Q: What does HSE06 give for ScIn (space group P4/mmm)?
A: The calculated E$_g$ is 0.00 eV.

Task: estimate the HSE06 result for ordered In$_{0.75}$Al$_{0.25}$Bi (space group Pm) (on the lattice of In3AlSb4).
Answer: calculated E$_g$ 0.00 eV

Task: estimate the HSE06 result for CsO$_3$Cl (space group R3m) (on the lattice of CsO3Br).
Answer: calculated E$_g$ 7.34 eV

Task: estimate the LAK result for orthorhombic Cd$_2$SnO$_4$ (+1.2% shear strain between [001] and [010]).
Answer: calculated E$_g$ 1.43 eV

Q: What does PBE0 give for RbAlS$_2$ (space group C2/c)?
A: The calculated E$_g$ is 5.08 eV.

Task: estimate the HSE06 result for CdSnTeO6 (space group P312).
Answer: calculated E$_g$ 3.18 eV

Task: estimate the r²SCAN+rVV10 result for Mg$_4$IrNiIn$_2$ (space group P-6m2).
Answer: calculated E$_g$ 0.00 eV

Q: What does DSH give for Y$_2$SH$_4$ (space group R-3m)?
A: The calculated E$_g$ is 2.29 eV.

Q: What does HSE06 give for Cd$_6$Se$_4$TeS (space group Cm) (on the lattice of Hg6Se4TeS)?
A: The calculated E$_g$ is 1.16 eV.

Q: What does HSE06 give for CaCu2Ga3 (space group P6/mmm)?
A: The calculated E$_g$ is 0.00 eV.

Task: estimate the r²SCANh result for layered LiNbO$_2$ (-2% uniaxial strain along [11-20]).
Answer: calculated E$_g$ 2.25 eV

Q: What does optB86b-vdW give for ordered Sn$_{0.6}$Si$_{0.3}$Ge$_{0.1}$ (space group R3m) (-0.5% uniaxial strain along [11-20])?
A: The calculated E$_g$ is 0.00 eV.

Q: What does HSEsol give for ordered AlW$_{0.5}$Mo$_{0.5}$ (space group P4mm)?
A: The calculated E$_g$ is 0.00 eV.

Q: What does HSE06 give for Cu$_2$CoIrS$_4$ (space group Pm) (remark: doubtful)?
A: The calculated E$_g$ is 1.70 eV.

Task: estimate the LDA result for InAl$_2$NAs$_2$ (space group Imm2) (remark: doubtful: the gap is so narrow that the bands may be crossed or inverted).
Answer: calculated E$_g$ 0.02 eV

Q: What does WC give for Ga$_6$ScAlO$_{12}$ (space group R-3)?
A: The calculated E$_g$ is 2.92 eV.